MgCd₃Zn₂O₆ (Pm), Cu dopant on a Zn site (site 1 of 2), 1 in 4 by r²SCAN -> total magnetic moment per cell 1 μ_B, largest single-site spin moment (m_max) 0.646 μ_B
AsP₅, neutral P vacancy defect (site 4 of 5) in a sheet, 30-atom cell by BEEF-vdW -> total magnetic moment per cell 1 μ_B, largest single-site spin moment (m_max) 0.285 μ_B
SrSi2-type BaSi₂, Be dopant on a Si site, 12.5% Be by HSE12 (remark: doubtful) -> total magnetic moment per cell 0.250 μ_B, largest single-site spin moment (m_max) 0.010 μ_B
CaAgAsO₄ (Cmcm), Si dopant on an As site, 1 in 4 by optPBE-vdW (remark: doubtful) -> total magnetic moment per cell 0.167 μ_B, largest single-site spin moment (m_max) 0.038 μ_B
NbIrNi₄ (F4̄3m), neutral Ni vacancy defect, 24-atom cell by PBEsol (remark: doubtful) -> total magnetic moment per cell 0.889 μ_B
trirutile-type NiTa₂O₆, Sc dopant on a Ni site, 1 in 4 by r²SCAN -> total magnetic moment per cell 5 μ_B, largest single-site spin moment (m_max) 1.534 μ_B
PH₄Br (P4/nmm), neutral Br vacancy defect, 48-atom cell by rVV10 -> total magnetic moment per cell 0.999 μ_B, largest single-site spin moment (m_max) 0.011 μ_B
BaSrNCl (R3m), neutral Ba vacancy defect, 28-atom cell by PBEsol -> total magnetic moment per cell 2 μ_B, largest single-site spin moment (m_max) 0.470 μ_B
ordered Sn₀.₁Si₀.₉ (I4̄), neutral Si interstitial, 30-atom cell by HSE06 (remark: doubtful) -> total magnetic moment per cell 0.000 μ_B
NaAg₂BiBr₆ (R3), Pt dopant on a Na site, 1 in 4 by WC (remark: doubtful) -> total magnetic moment per cell 0.249 μ_B, largest single-site spin moment (m_max) 0.151 μ_B
1T-PtS₂, vanadium dopant on a Pt site, 16.7% V by GAM (remark: doubtful) -> total magnetic moment per cell 1.062 μ_B
SnPS3 (P21/c), Se substituting for P, 1 in 8 by rMS-RPBEl -> total magnetic moment per cell 1 μ_B, largest single-site spin moment (m_max) 0.323 μ_B
MgInAlSe4 (I-4), Ge substituting for Al, 1 in 8 by N12 (remark: doubtful: the moment doesn't fit the electron count, so bands are partly filled on this k-mesh) -> total magnetic moment per cell 0.751 μ_B, largest single-site spin moment (m_max) 0.115 μ_B
Cs₄HBr₃ (Cmmm), Te dopant on a Br site (site 1 of 2), 5.56% Te by r²SCAN -> total magnetic moment per cell 1 μ_B, largest single-site spin moment (m_max) 0.793 μ_B
NbIr (Pmma), Fe substituting for Nb (site 2 of 2), 1 in 12 by PBEsol (remark: doubtful) -> total magnetic moment per cell 1.134 μ_B
ZnMoO₄ (P2/c), Sn dopant on a Mo site, 1 in 4 by r2SCAN+rVV10 -> total magnetic moment per cell 2 μ_B, largest single-site spin moment (m_max) 0.715 μ_B